Computed values

According to r2SCAN on HSE06 geometries, a vacancy–yttrium defect pair (V(O)–Y(La)) in hexagonal La2O3 (charge -1, spin 1/2, on the O site with 6 La at a mean 2.73 Å, about C1 symmetry, nucleus: La with 7 O at 2.35 to 2.83 Å, 3.84 Å from the atom with the most spin) (remark: this charge is never the stable one; the defect's images may have set the spin's place; the isotropic part lacks core polarization) has an isotropic HFCC for lanthanum-139 of -7.71 MHz and an axial component T of the ¹³⁹La A-tensor (A∥ = a_iso + 2T) of 3.70 MHz.